First-principles data

Formula  Symmetry  System  Theory  Result
tetragonal CsLaRh4Ge4  P4/nmm, no. 129  (001) face, a different cut  r2SCAN meta-GGA  specific surface energy 0.49 J/m2
tetragonal CaHf2Ge2H  P-4m2, no. 115  -  DFT (PBE)  net magnetic moment μ 0.00 μB per atom